With transition-state theory on RPBE//r2SCAN+rVV10, we obtain for the reaction NMe2* → NMe* + CH3* (ligand's decomposition on a metal; following HNMe2 → NMe2* + H) on clean Rh(111) (0.99 nm² slab cell) (remark: not checked against measurements; its electronic state is in doubt; r2SCAN+rVV10's magnetism here may be an artefact) a base-10 logarithm of the barrier-crossing rate constant in s⁻¹ at 100 °C of -7.2, a base-10 logarithm of the barrier-crossing rate constant in s⁻¹ at 200 °C of -2.8, a base-10 logarithm of the barrier-crossing rate constant in s⁻¹ at 300 °C of 0.0 and a base-10 logarithm of the barrier-crossing rate constant in s⁻¹ at 400 °C of 2.0.
Calculations on the reaction NH3(g) → NH2* + H* (dissociative adsorption; NH2 goes to the Ga atom and H to the N atom) at two bonded surface atoms (bare Ga and bare N) on clean GaN(10-10) (ε∥ = −1.5%) (1.28 nm² slab cell) with transition-state theory on r2SCAN+rVV10 (remark: this method missed its lab check on barriers) yield a log10 of the rate constant in s⁻¹ from the adsorbed state at 700 °C of 9.2, a log10 of the rate constant in s⁻¹ from the adsorbed state at 900 °C of 9.9 and a log10 of the rate constant in s⁻¹ from the adsorbed state at 1100 °C of 10.4.
Calculations on the reaction N-H* + FeCp2 → N-Fe(C5H5)* + CpH (first ligand exchange) on β-Si3N4(0001) terminated with 6.0 NH2 and 6.0 NH groups per nm² (1.50 nm² slab cell) with transition-state theory on HSE06-D3(BJ)//r2SCAN+rVV10 (remark: r2SCAN+rVV10 missed its lab check on barriers; a spin crossing wasn't calculated; its electronic state is in doubt) yield a log10 of the rate constant in s⁻¹ from the adsorbed state at 100 °C of -19.7, a log10 of the rate constant in s⁻¹ from the adsorbed state at 200 °C of -12.6, a log10 of the rate constant in s⁻¹ from the adsorbed state at 300 °C of -8.0 and a log10 of the rate constant in s⁻¹ from the adsorbed state at 400 °C of -4.8.
With transition-state theory on rev-vdW-DF2//r2SCAN+rVV10, we obtain for the reaction O-H* + O-SnBr3* → (O)2SnBr2* + HBr (later ligand exchange; following O-H* + SnBr4 → O-SnBr3* + HBr; the grafted Sn is bonded to one O and one OH of the surface) on hydroxylated rutile SnO2(110), with 4.7 terminal OH and 4.7 bridging OH per nm² (1.29 nm² cell) (remark: r2SCAN+rVV10 missed its lab check on barriers; sensitive to the slab's thickness; the products lie above the transition state) a base-10 logarithm of the barrier-crossing rate constant in s⁻¹ at 100 °C of 1.1, a base-10 logarithm of the barrier-crossing rate constant in s⁻¹ at 200 °C of 3.7, a base-10 logarithm of the barrier-crossing rate constant in s⁻¹ at 300 °C of 5.5 and a base-10 logarithm of the barrier-crossing rate constant in s⁻¹ at 400 °C of 6.7.
Calculations on the ligand transfer F* + MoO2Cl2 → Cl* + MoO2FCl, which hands Cl to a top La atom (originally bonded to 9 F) on (0001) facet of LaF3 (lateral cell area of 1.33 nm²) with transition-state theory on HSE06-D3(BJ)//r2SCAN+rVV10 (remark: r2SCAN+rVV10 missed its lab check on barriers; a higher saddle may lie on the way; a lower path may exist; the products lie above the transition state) yield a log10 of the rate constant (s⁻¹) from the adsorbed state at 150 °C of 10.0, a log10 of the rate constant (s⁻¹) from the adsorbed state at 250 °C of 10.5 and a log10 of the rate constant (s⁻¹) from the adsorbed state at 350 °C of 10.8.
With transition-state theory on RPBE//r2SCAN+rVV10, we obtain for the reaction C(CH3)3* → H* + CH2C(CH3)2(g) (β-hydride elimination; the group's β H atom goes to the Ga atom that bore the alkyl) at a threefold atom at the trench's edge and the dimer atom that it bears (Ga-C(CH3)3 and bare As) on otherwise clean GaAs(001)-β2(2×4) surface (2.55 nm² slab cell) (remark: not checked against measurements) a base-10 logarithm of the barrier-crossing rate constant in s⁻¹ at 400 °C of 8.4, a base-10 logarithm of the barrier-crossing rate constant in s⁻¹ at 550 °C of 9.5 and a base-10 logarithm of the barrier-crossing rate constant in s⁻¹ at 700 °C of 10.3.
With transition-state theory on rev-vdW-DF2//r2SCAN+rVV10, we obtain for the reaction H2S(g) → SH* + H* (dissociative adsorption; SH goes to the In atom and H to the P atom) at two top atoms that face each other across a trough (bare In and bare P) on clean InP(110) (1.47 nm² cell) (remark: r2SCAN+rVV10 missed its lab check on barriers) a log10 of the rate constant (s⁻¹) for reaction from the adsorbed state at 400 °C of 11.8, a log10 of the rate constant (s⁻¹) for reaction from the adsorbed state at 550 °C of 12.0 and a log10 of the rate constant (s⁻¹) for reaction from the adsorbed state at 700 °C of 12.1.
Calculations on the ligand transfer F* + AlH(CH3)2 → H* + AlF(CH3)2, which hands H to a top Zr atom (originally bonded to 5 F and 3 O) on surface-fluorinated monoclinic ZrO2(-111) (F coverage: 18.0 atoms/nm²) (lateral cell area of 1.33 nm²) with transition-state theory on r2SCAN+rVV10 (remark: this method missed its lab check on barriers; a higher saddle may lie on the way; a lower path may exist; the products lie above the transition state; the saddle may be that of another motion; the starting site has a lower form; the surface is metastable, as it has a lower form) yield a log10 of the rate constant (s⁻¹) from the adsorbed state at 150 °C of 2.6, a log10 of the rate constant (s⁻¹) from the adsorbed state at 250 °C of 4.5 and a log10 of the rate constant (s⁻¹) from the adsorbed state at 350 °C of 5.7.
With transition-state theory on r2SCAN+rVV10, we obtain for the etch step (*Ge)SiH2Cl + HF(g) + H2O(g) → *GeH + H2O(g) + SiH2ClF(g) (HF breaking the last Si-Ge back bond, with H2O as the proton's relay) on Ge(111) surface with each topmost Ge atom bonded to one H atom (periodic slab with a lateral area of 1.25 nm²) (remark: this method missed its lab check on barriers) a log10 of the rate constant in s⁻¹ for reaction from the adsorbed state at 25 °C of -4.9, a log10 of the rate constant in s⁻¹ for reaction from the adsorbed state at 250 °C of 1.1 and a log10 of the rate constant in s⁻¹ for reaction from the adsorbed state at 600 °C of 4.2.
Calculations on the reaction O-WCl4* + H2O → O-WCl3(OH)* + HCl (co-reactant's ligand exchange; following O-H* + WCl5 → O-WCl4* + HCl; the grafted W is bonded to one O and one OH of the surface) on amorphous InGaZnO4 with 6.9×10¹⁴ OH/cm² (1.16 nm² slab cell) with transition-state theory on rev-vdW-DF2//r2SCAN+rVV10 (remark: r2SCAN+rVV10 missed its lab check on barriers; a higher saddle may lie on the way; a lower path may exist; one patch of a glass that a learned potential made; the barrier may be largely the molecule's release from another site; the reference surface relaxed to a lower form; the starting fragment isn't quite the equation's) yield a log10 of the rate constant in s⁻¹ from the adsorbed state at 400 °C of 3.8.
With transition-state theory on HSE06-D3(BJ)//r2SCAN+rVV10 with a ωB97M-V cluster correction, we obtain for the reaction O-SiH2Me* + NH3 → O-SiHMe(NH2)* + H2 (co-reactant's ligand exchange; following O-H* + SiH3Me → O-SiH2Me* + H2; the grafted Si is bonded to one O of the surface) on α-cristobalite SiO2(101) with 4.9 single silanols per nm² (1.63 nm² cell) (remark: r2SCAN+rVV10 missed its lab check on barriers; a higher saddle may lie on the way) a log10 of the rate constant (s⁻¹) for reaction from the adsorbed state at 300 °C of -1.8 and a log10 of the rate constant (s⁻¹) for reaction from the adsorbed state at 400 °C of 0.0.
Calculations on the etch step *Ru + *F → RuF(g) (the Ru is an adatom, and takes F from the terrace) on RuAl(110) with 1.0 F per nm² on its terrace (1.00 nm² cell) with transition-state theory on RPBE//r2SCAN+rVV10 (remark: not checked against measurements; its electronic state is in doubt; r2SCAN+rVV10's magnetism here may be an artefact; the products lie above the transition state) yield a log10 of the first-order rate constant k (s⁻¹) for crossing the barrier at 25 °C of 11.1, a log10 of the first-order rate constant k (s⁻¹) for crossing the barrier at 250 °C of 11.7 and a log10 of the first-order rate constant k (s⁻¹) for crossing the barrier at 600 °C of 12.0.